Calculated properties

[r2SCAN] calcium lanthanum nickel germanide CaLaNi₄Ge₄ [#123]: mean interband ε2 from 800 to 2500 nm = 24